Si(100)-(2×1), with one H on each dimer atom, etch step (*Si)2(*SiH)SiH + HBr(g) → (*Si)2(*SiH)SiBr + H2(g) (HBr replacing H), 1.18 nm² cell by rev-vdW-DF2//r²SCAN+rVV10 (remark: not checked against measurements) → adsorption energy of the unreacted molecule (negative = exothermic) -0.17 eV, net reaction energy including product desorption, relative to the separated reactants -0.92 eV, final-state energy before desorption, relative to the separated reactants -0.97 eV, E_des of the gaseous product 0.05 eV
hydroxylated (101) surface of α-cristobalite SiO2, 4.9 OH nm⁻², all single silanols, reaction O-MoCl4* + HCOOH → O-MoCl3(O2CH)* + HCl (co-reactant's ligand exchange; following O-H* + MoCl5 → O-MoCl4* + HCl; the grafted Mo is bonded to one O of the surface), A = 1.63 nm² per surface cell by HSE06-D3(BJ)//r²SCAN+rVV10 with a ωB97M-V cluster correction (remark: not checked against measurements) → precursor-state adsorption energy before reaction (negative = bound) -0.88 eV, product-complex energy relative to the separated reactants (products adsorbed, not yet desorbed) -0.13 eV